DFT results

## wurtzite-type AlN(0001) capacitor with N-terminated NbN(111) electrodes at zero bias, sharp-interface monodomain model, 8 cation planes, NbN (NaCl prototype, Fm-3m) strained to the film's in-plane cell
TASK on r²SCAN+rVV10 geometries results
remark: the same calculation in HSE06 missed its lab check; an electrode reconstructed
electron barrier (interface that the polarization points away from): 5.27 eV
electron barrier (interface that the polarization points toward): 4.13 eV
hole barrier (interface that the polarization points away from): 0.71 eV
hole barrier (interface that the polarization points toward): 1.85 eV

## thermal ALD of RhAl on Al/Rh-terminated RhAl(110) from [RhCl(PF3)2]2, then Al(C2H5)3, doses: 10 Pa for 2 s then 100 Pa for 10 s, with 5 s purges
a mean-field microkinetic model on r²SCAN+rVV10//rev-vdW-DF2 (worse than guessing on published processes) results
remark: this model missed its lab check; growth from the precursor alone may be false; self-limited growth, with solid C favoured
net Al growth per cycle (200 °C): 20 atoms/nm²
net Rh growth per cycle (200 °C): 19 atoms/nm²
net Al growth per cycle (300 °C): 33 atoms/nm²
net Rh growth per cycle (300 °C): 24 atoms/nm²

## Ru [P63/mmc], cleavage through a sheet of Be on Ru sites in the (0001) plane, 3.95 Be per nm² or 1 per 4 primitive cells of the plane, neutral cell, cut between atomic planes 2.13 Å apart, with Be in the crystal before cleaving
DFT-r2SCAN results
Bader charge of Be: 1.46 e
shortest Be-Ru distance: 2.608 Å
expansion normal to the sheet: -0.11 Å

## gas-phase reaction Al(CH3CH(CH3)O)(CH3)2 + cyclo[CH2SiH2CH2SiH2] → Al(CH2SiH2CH2SiH2CH3)(CH3CH(CH3)O)(CH3), second reactant: a molecular model of a carbosilane ring of two Si; surface modeled: a low-k organosilicate
ωB97X-D3(BJ) results
remark: the new group bends back onto the metal, which a surface may not allow
Hirshfeld charge on the Al in the product: 0.51 e
Hirshfeld charge on the Si at the reaction site in the product: 0.38 e

## decomposition of surface-bound CH3O to surface-bound HCHO and hydrogen adatom on Mo(111)
harmonic transition-state theory on r²SCAN+rVV10//rev-vdW-DF2 results
remark: the same calculation in rev-vdW-DF2 missed its lab check on barriers
log10 of the forward rate constant in s⁻¹ (200 °C): 6.7
log10 of the forward rate constant in s⁻¹ (300 °C): 7.7
log10 of the forward rate constant in s⁻¹ (400 °C): 8.3
log10 of the backward rate constant in s⁻¹ (300 °C, per site at unit coverages): 5.3

## α-quartz silica, N interstitial (N_i), charge 0, spin 1/2, about C1 symmetry, nucleus: Si with 4 O at 1.61 to 1.62 Å, 2.74 Å from the atom with the most spin
DFT-HSE06 results
remark: the isotropic part lacks core polarization
isotropic ²⁹Si hyperfine coupling a: 0.72 MHz
axial ²⁹Si hyperfine coupling b (A∥ = a + 2b): -0.54 MHz

## gas-phase dissociative ionization e⁻ + BF3(OMe2) → BF2(OMe2) + F⁺ + 2 e⁻
PBE0-D3(BJ)//ωB97X-D3(BJ) results
remark: not checked against measurements
thermochemical threshold energy at 0 K: 24.62 eV

## titanium nitride (TiN), S on the N site (S_N)
DFT-PBEsol results
remark: not checked against measurements
relaxation volume: 10.6 Å³
slope of the formation energy with tensile biaxial strain in the (001) plane: -317 meV/%
slope of the formation energy with tensile strain under uniaxial stress along [100]: -132 meV/%

## interstitial C at the coincidence interface of tetragonal MoSi2(110) with bcc Ta(110), one impurity atom per 1.06 nm², near-coincidence match of 3:7 surface cells, in-plane rotation 24.7°, misfit accommodated by straining the tantalum 1.4% and -3.1%
DFT-PBEsol results
remark: the same calculation in r2SCAN missed its lab check; an idealized interface, with no sites tried inside the Ta; the conductor would break within itself first
Rice-Wang change in the work of separation per solute atom (negative if embrittling) (solute on the MoSi2 fracture surface): 0.91 eV

## gaseous MoBr(CO)3, name: bromotricarbonylmolybdenum
PBE0-D3(BJ)//ωB97X-D3(BJ) results
remark: not checked against measurements
vertical ionization energy: 8.71 eV
adiabatic ionization energy: 8.37 eV
vertical electron affinity: 3.05 eV
adiabatic electron affinity: 3.47 eV
anion vertical detachment energy: 3.80 eV

## monoclinic hafnia [P2_1/c], B interstitial (B_i), total magnetization (μB): 0 for q = +3, 1 for q = +2, metastable minimum for q = +2
DFT-HSE06 results
remark: one charge is never the lowest (negative U); such values missed their lab check
relaxation energy (charge +3, from the geometry of charge +2): 1.14 eV
Huang Rhys factor (charge +3, from the geometry of charge +2): 33
effective phonon energy (charge +3, along the +3/+2 configuration coordinate): 29 meV
effective phonon energy (charge +2, along the +3/+2 configuration coordinate): 26 meV

## bare a-InGaZnO4, Si atom (bonded to 3 Cl, and to O of the surface) of intact adsorbed SiHCl3, areal coverage of 0.86 per square nanometer
HSE06 ΔSCF on r²SCAN+rVV10 geometries results
remark: its lab check passed, but had no case like this; one small patch, and a learned potential made the glass; partly dissociated, with a bond stretched by over 18%; at best metastable, as a reacted form is lower
core-level Si 2p3/2 binding energy (from the vacuum level of the adsorbate-free surface, calibrated to one measured line): 109.41 eV

## bare tungsten(110), reaction CoCp(CO)2 → C7H4CoO2* + H* (by C-H scission; CoCp(CO)2 = dicarbonyl(cyclopentadienyl)cobalt), surface cell area 1.13 nm²
RPBE//r²SCAN+rVV10 results
remark: r2SCAN+rVV10 missed its lab check on barriers; the adsorbed molecule has a nearly broken bond
activation barrier (from the adsorbed state): 0.76 eV

## isolated neutral Zr–Cs diatomic system, b = 0 trajectory on the lowest electronic state found, as a function of relative translational energy
scalar-relativistic MP2 results
remark: not checked against measurements
distance of closest approach (at 10 eV): 1.892 Å
distance of closest approach (at 30 eV): 1.605 Å
distance of closest approach (at 100 eV): 1.277 Å
distance of closest approach (at 300 eV): 0.981 Å
distance of closest approach (at 1000 eV): 0.710 Å
distance of closest approach (at 3000 eV): 0.506 Å

## removal of one oxygen atom from an isolated MoOCl(OH) molecule to leave MoCl(OH)
r²SCAN-D4//ωB97X-D3(BJ) results
remark: not checked against measurements
bond dissociation energy at 0 K: 6.81 eV

## AlN(10-10) with all Al on-top sites singly occupied by NH2 and all N on-top sites by H, band of the bend of NH bonded to three Al (the lower in wavenumber of 2 such; 2 modes per cell) at the reacting site before the step N-H* + HfCl4 → N-HfCl3* + HCl, 0.9 nm² surface cell
DFT-PBEsol results
harmonic wavenumber (intensity-weighted mean): 927 cm-1

## zinc-blende AlAs [F-43m], interstitial O, in the lowest form on its migration path
DFT-HSE06 results
remark: a rival form or path lies close; not checked against measurements
isotropic principal value of the elastic dipole (positive if it expands the crystal) (charge -2, Fermi level at the valence band top): 1.3 eV

## scandium trialuminide (Al3Sc) [Pm-3m], Ru solute, chemical-potential range limited by precipitation of the pure elements or by vacancies forming spontaneously, without other compounds as competing phases
RPBE on r²SCAN geometries results
remark: the same calculation in r2SCAN missed its lab check
equilibrium activation energy of diffusion by Al vacancies, from its most stable site (Al-rich): 3.19 eV
equilibrium activation energy of diffusion by Al vacancies, from its most stable site (Sc-rich): 2.61 eV

## anatase cell of 12 TiO2 units with Ga occupying 3 of the Ti sites and 1 of the interstitial sites, most favorable arrangement found, P1 symmetry, no external stress
HSE06 on r²SCAN+rVV10 geometries results
remark: not checked against measurements
theoretical band gap: 4.0 eV

## gas-phase reaction RuCp2 + Si(OH)(NH2)3 → Ru(OSi(NH2)3)Cp + CpH, second reactant: a molecular model of a silanol on nitride; surface modeled: silicon nitride
transition-state theory with Eckart tunneling on r²SCAN-D4//ωB97X-D3(BJ) results
remark: not checked against measurements; another of the model's groups binds in the highest saddle, which may lie too low; part of the path wasn't followed, so the barrier may be higher
log10 of the rate constant in cm³ molecule⁻¹ s⁻¹ (100 °C, high-pressure limit): -36.2
log10 of the rate constant in cm³ molecule⁻¹ s⁻¹ (200 °C, high-pressure limit): -31.8
log10 of the rate constant in cm³ molecule⁻¹ s⁻¹ (300 °C, high-pressure limit): -28.9
log10 of the rate constant in cm³ molecule⁻¹ s⁻¹ (400 °C, high-pressure limit): -26.8

## single Pt adatom on the Ir(111) surface
RPBE results
remark: the same calculation in r2SCAN+rVV10 missed its lab check on metal adatoms
adsorption energy from the free atom (negative if bound): -4.222 eV

## Si3H8 on the Ni/Si-terminated (111) facet of NiSi after preadsorption of 1.9 Cp rings per nm², supercell area of 1.54 nm²
optB88-vdW//rev-vdW-DF2 results
remark: the same calculation in rev-vdW-DF2 missed its lab check on clean surfaces; an adsorbed state may be short-lived; the clean surface's cell may differ in width
change in adsorption energy from the clean surface (positive if weaker): -0.12 eV

## gas-phase dissociative ionization e⁻ + TaO(OMe)2 → Ta(OMe)2 + O⁺ + 2 e⁻
ωB97M-V//ωB97X-D3(BJ) results
remark: not checked against measurements; a ground state's spin is unsure
thermochemical threshold energy at 0 K: 21.31 eV

## InAs (F-43m) with 6.25% of the In atoms replaced by Be (1.1×10²¹ cm⁻³), regular array of uncharged dopant atoms, r2SCAN+rVV10-optimized cell of the undoped host, spin-orbit effects omitted
HSE06 on r²SCAN geometries results
remark: not checked against measurements
band velocity relative to the undoped band's (corrected for the array's band folding, at the Fermi surface): 0.97
spectral weight kept by the unfolded band (at the Fermi surface): 96 %
share of the band on Be (at the Fermi surface): 0.9 %
share of the band on the replaced atom before doping (at the Fermi surface): 1.7 %

## gallium nitride (GaN), Ir interstitial (Ir_i), net spin moment: 1 μB for charge 0, 0 μB for charge -1
HISS results
remark: such values missed their lab check
emission width at 0 K (hole capture at charge -1): 0.39 eV

## isolated neutral Kr–Cd diatomic system, spin-polarized (unrestricted), lowest state found
scalar-relativistic r²SCAN results
expectation value of S² (1.3 Å apart): 0.00
expectation value of S² (1.4 Å apart): 0.00
expectation value of S² (1.5 Å apart): 0.00
expectation value of S² (1.6 Å apart): 0.00
expectation value of S² (1.8 Å apart): 0.00
expectation value of S² (2 Å apart): 0.00

## glassy In2O3, O atom (bonded to 4 In; 3.83 Å from the defect) at interstitial H (charge -1; as a hydroxyl; nearest metals In at 2.2 Å, In at 2.4 Å, In at 2.5 Å, In at 3.0 Å and In at 3.4 Å)
DFT-r2SCAN results
remark: such values missed their lab check; a learned potential made the glass; it may ionize in a larger cell; metals trap two of the electrons, and in HSE06 such forms are almost never as stable as charge +1; the sign means little, as η is near 1
quadrupole coupling C_Q of ¹⁷O: -2.21 MHz
field-gradient asymmetry η: 0.94

## amorphous oxide with a metal composition of In:Ga:Zn = 1:1:4, O atom (bonded to 1 In and 3 Zn at 1.97 to 2.20 Å), defect-free, melt-quenched sample 1
LAK on r²SCAN geometries results
remark: such values missed their lab check; a learned potential made the glass
quadrupole coupling C_Q of ¹⁷O: 3.12 MHz

## bare cobalt(0001), reaction Ru(dmbd)(CO)3 → C9H9O3Ru* + H* (by C-H scission; Ru(dmbd)(CO)3 = tricarbonyl(2,3-dimethylbutadiene)ruthenium), surface cell area 0.84 nm²
rev-vdW-DF2//r²SCAN+rVV10 results
remark: not checked against measurements
reaction energy (from the separated reactants to the adsorbed products): -2.51 eV

## N vacancy in a stack of monoclinic HfO2(010) between TiN(001) electrodes with 7.5 more O per nm², electrode side of interface 1, 4.4 Å from the interface, 6 Ti neighbours, 9.4×10¹³ /cm²
DFT-r2SCAN results
remark: one site in one model; not checked against measurements
formation energy at the electrode's Fermi level (against N2 molecules): 3.08 eV

## the gas-phase dissociative ionization e⁻ + HfCp(NMe2) → Hf(NMe2)⁺ + Cp + 2 e⁻
B2GP-PLYP-D3(BJ)//ωB97X-D3(BJ) results
remark: not checked against measurements
thermochemical threshold energy at 0 K: 10.05 eV

## beta-Ga2O3 [C2/m], Ce on Ga's site, on the 4i site with 6 O neighbours at a mean 2.00 Å
DD-RSH-CAM results
remark: not checked against measurements
emission width at 300 K (hole capture at charge 0): 0.77 eV